First-principles data

| crystal | symmetry | case | theory | result |
|---|---|---|---|---|
| tetragonal Sc<sub>2</sub>SbO<sub>2</sub> | I4/mmm, no. 139 | Bi atom occupying a Sb lattice site, on 1 of 5 sublattice sites | DFT (r2SCAN) | unit cell dimension a 3.633 Å; c 12.63 Å; average distance from the dopant site to its 20 nearest neighbors 3.514 Å; relative change in mean atomic volume 0.765 % |
| orthorhombic In<sub>2</sub>ScYN<sub>4</sub> | Cmmm, no. 65 | - | DFT (r2SCAN) | unit cell dimension a 6.617 Å; unit cell dimension b 9.390 Å; c 3.308 Å |
| rhombohedral SnSrK<sub>2</sub>Br<sub>6</sub> | R3, no. 146 | Pb atom occupying a Sn lattice site, on 1 of 4 sublattice sites | DFT (r2SCAN) | unit cell dimension a 8.040 Å; c 20.43 Å; average distance from the dopant site to its 6 nearest neighbors 3.035 Å; relative change in mean atomic volume 0.433 % |
| KAu2PSe4 | I222 | Ge substitutional on P, 1 in every 4 substituted | DFT (r2SCAN) | unit cell dimension a 6.608 Å; unit cell dimension b 7.807 Å; c 8.636 Å; average distance from the dopant site to its 4 nearest neighbors 2.378 Å; relative change in mean atomic volume -2.364 % |